Computed values

| Compound | Space group | Theory | Highest polar LO phonon frequency [cm^-1] | lab value |
|---|---|---|---|---|
| Cs3IO5 | Cmcm | DFT-r2SCAN | 764 | - |
| ZnFeVO4 | #12 | r²SCAN+U and HSE06 | 677 | - |
| CaMgSnO4 | #74 | DFT-r2SCAN | 701 | - |
| Mg3BN3 | #176 | DFT-r2SCAN | 1115 | - |
| Cs2NaYCl6 | Fm-3m | r²SCAN and r²SCAN+rVV10 | 314 | - |
| K2ZnP4O12 | Cc | DFT-r2SCAN | 1324 | - |
| In5P3S3 | #25 | r²SCAN and r²SCAN+rVV10 | 380 | - |
| 6H-ZnSe | P63mc | DFT-r2SCAN | 249 | ZnSe (cubic, F-43m): zone-centre LO phonon = 7.6 THz |
| Cu2WTe4 | #111 | r²SCAN and r²SCAN+rVV10 | 249 | - |
| La2BiCuS5 | #62 | DFT-r2SCAN | 318 | - |
| LaBiAl2O6 | #44 | DFT-r2SCAN | 769 | - |
| FeAl(BO3)2 | #148 | r²SCAN+U and HSE06 | 1418 | - |
| CaMnF5 | #15 | r²SCAN+U and HSE06 | 732 | - |
| AgC4N3 | #46 | r²SCAN and r²SCAN+rVV10 | 2299 | - |
| orthorhombic Y2Mo3O12 | #60 | DFT-r2SCAN | 992 | - |
| beta-TeO2 | #61 | r²SCAN and r²SCAN+rVV10 | 773 | - |